Calculations on Fe3H in P-4m2 with DFT-r2SCAN yield a crystal density of 7.36 g/cm3, an energy above the convex hull of competing phases of 31 meV atom⁻¹, a cohesive energy of 4.05 eV per atom and a total DOS at the Fermi energy of 0.39 per eV per atom.
With r²SCAN+rVV10, we obtain for Mo$_{5}$N$_{6}$ in P6$_{3}$/mcm a crystal density of 8.21 g/cm3, a cohesive energy of 5.88 eV per atom and a total DOS at the Fermi energy of 0.053 per eV per atom.
With DFT-r2SCAN, we obtain for MgGa$_{2}$GeO$_{6}$ in C2/c a crystal density of 5.18 g/cm3, an energy above the convex hull of competing phases of 6 meV atom⁻¹ and a cohesive energy of 5.05 eV per atom.
With DFT-PBEsol, we obtain for Hf4CoPd5Sn4 in P-42m a crystal density of 11.40 g/cm3, an energy above the convex hull of competing phases of 90 meV atom⁻¹ and a total DOS at the Fermi energy of 0.30 per eV per atom.
With revTPSS, we obtain for CaIn$_{2}$ in P6$_{3}$/mmc a crystal density of 5.70 g/cm3 and a total DOS at the Fermi energy of 0.18 per eV per atom.
Calculations on Ga$_{2}$NbO$_{5}$ in P1 with DFT-r2SCAN yield a crystal density of 5.51 g/cm3, an energy above the convex hull of competing phases of 25 meV atom⁻¹ and a cohesive energy of 5.63 eV per atom.
With r²SCAN+rVV10, we obtain for MnS in P6$_{3}$/mmc a crystal density of 4.31 g/cm3 and a cohesive energy of 4.38 eV per atom. Experimentally, MnS (Fm-3m) has a cohesive energy of 185 kcal/mol (six-coordinate structure). Experimentally, MnS (cubic, Fm-3m) has a density of 3.99 g/cm³ (theoretical density).
Calculations on VSeF$_{2}$ in Pmmn with r²SCAN+U+rVV10 yield a crystal density of 3.91 g/cm3 and an energy above the convex hull of competing phases of 69 meV atom⁻¹.
With DFT-r2SCAN, we obtain for Ca$_{2}$Cu$_{2}$Te$_{3}$ in P$\bar{3}$m1 a crystal density of 5.23 g/cm3, an energy above the convex hull of competing phases of 93 meV atom⁻¹ and a cohesive energy of 3.72 eV per atom.
Calculations on EuYBiAuO6 in P1 with DFT-r2SCAN yield a crystal density of 8.55 g/cm3 and a cohesive energy of 5.06 eV per atom.
With DFT-r2SCAN, we obtain for MoNiIrSi$_{2}$ in P2$_{1}$/m a crystal density of 10.17 g/cm3, an energy above the convex hull of competing phases of 88 meV atom⁻¹, a cohesive energy of 5.86 eV per atom and a total DOS at the Fermi energy of 0.46 per eV per atom.
Calculations on KTiTe2 in R-3m with DFT-r2SCAN yield a crystal density of 4.68 g/cm3, an energy above the convex hull of competing phases of 24 meV atom⁻¹, a cohesive energy of 3.55 eV per atom and a total DOS at the Fermi energy of 0.40 per eV per atom.
Calculations on Ag$_{2}$SnTe$_{3}$ in P$\bar{3}$m1 with r²SCAN+rVV10 yield a crystal density of 7.57 g/cm3, an energy above the convex hull of competing phases of 40 meV atom⁻¹, a cohesive energy of 3.01 eV per atom and a total DOS at the Fermi energy of 0.61 per eV per atom.
With DFT-r2SCAN, we obtain for MgPdC in P4/mmm a crystal density of 5.56 g/cm3, an energy above the convex hull of competing phases of 407 meV atom⁻¹, a cohesive energy of 4.55 eV per atom and a total DOS at the Fermi energy of 0.21 per eV per atom.
With DFT-r2SCAN, we obtain for Zr$_{3}$Ge$_{2}$ in P4/mbm a crystal density of 7.14 g/cm3, an energy above the convex hull of competing phases of -3 meV atom⁻¹, a cohesive energy of 5.86 eV per atom and a total DOS at the Fermi energy of 0.76 per eV per atom.
With DFT-r2SCAN, we obtain for Sr$_{2}$TeO$_{5}$ in P2$_{1}$2$_{1}$2$_{1}$ a crystal density of 5.67 g/cm3, an energy above the convex hull of competing phases of 3 meV atom⁻¹ and a cohesive energy of 4.84 eV per atom.